Relaxed structures from a DFT study of Pb on Hf's site in HfZrO4 (P21)

They can include metastable forms and reference structures, such as a clean host or a free molecule. Learned potentials proposed many of the starting structures, and made any amorphous part.

A periodic cell (Hf15O64PbZr16, charge +1, net moment 1 μB), relaxed in DD-RSH-CAM with forces of up to 0.11 eV/Å left:
96
Lattice="-0.0046 0 10.5321 10.0993 0 5.2652 -0.0023 10.1551 5.266" pbc="T T T"
O 2.239 0.777 1.962
Zr 1.178 2.551 2.467
O 2.848 3.284 3.37
O 0.151 1.252 3.796
O 0.167 6.35 3.83
O 5.2 1.269 3.851
O 0.168 3.803 4.073
O 7.889 0.759 4.537
O 2.845 5.824 4.536
O 2.822 0.768 4.645
Hf 3.866 2.548 5.105
Hf 1.173 5.076 5.421
O 2.198 3.286 6.007
O 7.251 3.286 5.987
O 2.232 8.272 6.016
O 9.92 1.277 6.439
O 4.846 1.255 6.494
O 4.883 6.339 6.453
O 4.881 3.802 6.696
O 7.223 0.745 7.178
O 2.247 0.758 7.155
O 2.172 5.791 7.182
O 7.245 5.821 7.165
Zr 6.24 2.546 7.734
Zr 6.244 7.599 7.748
Zr 1.131 2.647 7.751
Zr 1.183 7.579 7.757
Zr 3.854 5.071 8.06
Zr 8.914 5.08 8.058
Zr 3.892 10.135 8.076
O 2.838 3.306 8.637
O 7.901 3.286 8.619
O 2.832 8.39 8.646
O 7.913 8.364 8.621
O 0.125 1.315 8.986
O 5.254 1.269 9.134
O 0.144 6.338 9.103
O 5.204 6.341 9.092
O 0.163 3.824 9.331
O 5.207 3.807 9.333
O 0.139 8.863 9.332
O 5.216 8.882 9.357
O 2.863 0.779 9.729
O 7.905 0.738 9.814
O 7.884 5.838 9.797
O 2.824 5.851 9.798
Hf 8.908 2.522 10.352
Hf 3.868 2.55 10.377
Hf 3.854 7.599 10.367
Hf 8.911 7.601 10.364
Hf 1.11 10.108 10.621
Hf 6.246 0.002 10.728
Hf 1.174 5.077 10.704
Hf 6.227 5.062 10.684
Hf 6.235 10.146 10.698
O 7.247 3.288 11.249
O 2.207 3.308 11.263
O 2.197 8.375 11.259
O 7.262 8.378 11.253
O 4.874 1.272 11.729
O 9.972 1.28 11.683
O 4.874 6.334 11.71
O 9.919 6.339 11.718
O 4.878 3.805 11.959
O 9.904 3.828 11.955
O 9.917 8.844 11.987
O 4.906 8.861 11.973
O 7.241 0.768 12.439
O 2.192 5.829 12.437
O 7.235 5.819 12.423
Zr 6.223 2.546 13.003
Zr 1.199 7.611 12.993
Zr 6.253 7.579 12.989
Zr 8.901 0.003 13.304
Zr 3.858 5.064 13.321
Zr 8.893 5.087 13.324
Zr 8.887 10.136 13.311
Zr 4.015 10.099 13.379
O 7.891 3.301 13.884
O 7.894 8.347 13.887
O 2.864 8.387 13.892
O 5.205 6.342 14.352
O 5.215 3.811 14.6
O 0.16 8.897 14.587
O 5.238 8.884 14.617
O 7.869 5.841 15.064
Hf 8.903 2.529 15.611
Hf 3.88 7.574 15.626
Hf 8.891 7.59 15.635
Hf 6.223 5.058 15.962
Pb 1.223 10.105 15.983
O 7.256 8.38 16.537
O 9.923 6.352 16.99
O 9.923 3.812 17.224
O 9.942 8.897 17.231
O 4.888 8.886 17.251
